crystal & system & functional & remark & result \\
\hline
amorphous In-Ga-Zn oxide (In:Ga:Zn = 2:3:1) & O atom (bonded to 2 Ga and 1 Zn; 2.83 Å from the defect) at an O vacancy holding one H (charge +1; as H on metal; the missing O was bonded to 1 In and 2 Ga; nearest metals Ga at 1.8 Å, In at 1.9 Å, Ga at 2.8 Å, Ga at 3.3 Å and Ga at 3.4 Å) & r2SCAN & not checked against measurements; a learned potential made the glass; without the cell's charged background, about 0.2 eV higher per unit of positive charge; with the core hole its sign may differ & O 1s binding energy shift without final-state effects, relative to the O average in the defect-free film 0.44 eV; ΔE$_B$(O 1s, initial state) with respect to the same site in the defect-free cell 0.14 eV \\
low-density a-InGaZnO$_4$ (ρ = 4.75 g/cm³) & O atom (bonded to 1 Ga and 3 Zn; to 1 Ga and 2 Zn without the defect; 2.44 Å from the defect) at an O vacancy with one H 4.1 Å away (charge +1; as H on metal; the missing O was bonded to 2 Ga and 1 Zn; the metals nearest to the vacant site are Zn at 2.0 Å, Ga at 2.5 Å, Ga at 3.3 Å, In at 3.6 Å and In at 3.7 Å) & r2SCAN & not checked against measurements; a learned potential made the glass; includes a lasting rearrangement of the glass; without the cell's charged background, about 0.2 eV higher per unit of positive charge; with the core hole its sign may differ & O 1s binding energy shift without final-state effects, relative to the O average in the defect-free film 0.28 eV; ΔE$_B$(O 1s, initial state) with respect to the same site in the defect-free cell 0.54 eV \\
amorphous In-Ga mixed oxide with a molar In-to-Ga ratio of 1:5 & O atom (bonded to 2 Ga; to 1 In and 2 Ga without the defect; 3.09 Å from the defect) at an O vacancy holding one H (charge +1; as H on metal; the missing O was bonded to 1 In and 2 Ga; nearest metals Ga at 1.6 Å, In at 2.3 Å, Ga at 2.7 Å, Ga at 2.9 Å and Ga at 3.2 Å) & r2SCAN & not checked against measurements; a learned potential made the glass; includes a lasting rearrangement of the glass; without the cell's charged background, about 0.2 eV higher per unit of positive charge; with the core hole its sign may differ & O 1s binding energy shift without final-state effects, relative to the O average in the defect-free film -0.92 eV; ΔE$_B$(O 1s, initial state) with respect to the same site in the defect-free cell -0.89 eV \\
amorphous In-Ga-Zn-O (In:Ga:Zn = 1:4:1) & O atom (bonded to 2 Ga and 1 Zn; 2.79 Å from the defect) at interstitial H (charge +1; as a hydroxyl; nearest metals Ga at 2.4 Å, Zn at 2.5 Å, Ga at 3.1 Å, Ga at 3.2 Å and Ga at 3.3 Å) & r2SCAN & not checked against measurements; a learned potential made the glass; includes a lasting rearrangement of the glass; without the cell's charged background, about 0.2 eV higher per unit of positive charge; with the core hole its sign may differ & O 1s binding energy shift without final-state effects, relative to the O average in the defect-free film 0.14 eV; ΔE$_B$(O 1s, initial state) with respect to the same site in the defect-free cell -0.11 eV \\
amorphous In-Ga mixed oxide with a molar In-to-Ga ratio of 2:1 & O atom (neighbours Ga at 2.03 Å (which has 5 O), Ga at 2.04 Å (5 O), In at 2.18 Å (5 O), In at 2.37 Å (6 O); 2.42 Å from the defect) at interstitial H (charge -1; as H on metal; nearest metals Ga at 1.7 Å, In at 2.2 Å, In at 2.8 Å, Ga at 2.9 Å and Ga at 3.1 Å) & r2SCAN & not checked against measurements; a learned potential made the glass; the structure isn't a minimum in HSE06; usually not the lowest form at this charge; without the cell's charged background, about 0.2 eV higher per unit of positive charge; with the core hole its sign may differ & O 1s binding energy shift without final-state effects, relative to the O average in the defect-free film 0.01 eV; ΔE$_B$(O 1s, initial state) with respect to the same site in the defect-free cell 0.48 eV \\
amorphous Ga-Zn oxide (Ga:Zn = 1:2) & O atom (bonded to 1 Ga and 2 Zn; to 1 Ga and 3 Zn without the defect; 1.45 Å from the defect) at interstitial H (charge -1; as a hydroxyl; nearest metals Zn at 2.2 Å, Zn at 2.4 Å, Zn at 2.5 Å, Zn at 2.6 Å and Zn at 2.7 Å) & r2SCAN & not checked against measurements; a learned potential made the glass; metals trap two of the electrons, and in HSE06 such forms are almost never as stable as charge +1; includes a lasting rearrangement of the glass; without the cell's charged background, about 0.2 eV higher per unit of positive charge; with the core hole its sign may differ & O 1s binding energy shift without final-state effects, relative to the O average in the defect-free film -0.36 eV; ΔE$_B$(O 1s, initial state) with respect to the same site in the defect-free cell -0.40 eV \\
amorphous Ga-Zn mixed oxide with a molar Ga-to-Zn ratio of 5:1 & O atom (bonded to 3 Ga; 2.84 Å from the defect) at an O vacancy (charge +2; the missing O was bonded to 2 Ga and 1 Zn; nearest metals Ga at 2.1 Å, Ga at 2.5 Å, Zn at 2.6 Å, Ga at 2.9 Å and Ga at 3.3 Å) & r2SCAN & not checked against measurements; a learned potential made the glass; includes a lasting rearrangement of the glass; without the cell's charged background, about 0.2 eV higher per unit of positive charge; with the core hole its sign may differ & O 1s binding energy shift without final-state effects, relative to the O average in the defect-free film 0.70 eV; ΔE$_B$(O 1s, initial state) with respect to the same site in the defect-free cell -0.19 eV \\
amorphous In-Zn mixed oxide with a molar In-to-Zn ratio of 1:2 & O atom (neighbours Zn at 1.90 Å (which has 5 O), Zn at 1.99 Å (5 O), In at 2.12 Å (6 O), In at 2.27 Å (5 O)), pristine, quenched model 7 & r2SCAN & not checked against measurements; a learned potential made the glass & O 1s binding energy shift without final-state effects, relative to the O average in the defect-free film -0.09 eV \\
amorphous Ga-Zn oxide (Ga:Zn = 2:1) & O vacancy holding one H (charge +1) & r2SCAN & not checked against measurements; a learned potential made the glass; without the cell's charged background, about 0.2 eV higher per unit of positive charge; with the core hole its sign may differ; some sites include a lasting rearrangement of the glass & mean of 25 per-site averages of the initial-state O 1s XPS binding energy shift for oxygen within 4 Å of the defect, with respect to the same atoms in its absence 0.08 eV; initial-state ΔE$_B$(O 1s) (mean for the defect's O neighbors within 4 Å, referenced to the same atoms in the defect-free cell, lowest of 25 sites) -0.24 eV; O 1s core-level shift ΔE$_B$ in the initial-state approximation, averaged over all O within 4 Å of the defect and referenced to those atoms without the defect (highest value among 25 sites) 0.32 eV \\
amorphous In-Ga-Zn-O (In:Ga:Zn = 2:1:3) & O atom (bonded to 1 In and 3 Zn; 2.16 Å from the defect) at an O vacancy (charge +2; the missing O was bonded to 3 In and 1 Zn; nearest metals In at 2.2 Å, Zn at 2.4 Å, In at 2.4 Å, In at 2.5 Å and Zn at 2.8 Å) & r2SCAN & not checked against measurements; a learned potential made the glass; without the cell's charged background, about 0.2 eV higher per unit of positive charge; with the core hole its sign may differ & O 1s binding energy shift without final-state effects, relative to the O average in the defect-free film -0.10 eV; ΔE$_B$(O 1s, initial state) with respect to the same site in the defect-free cell 0.65 eV \\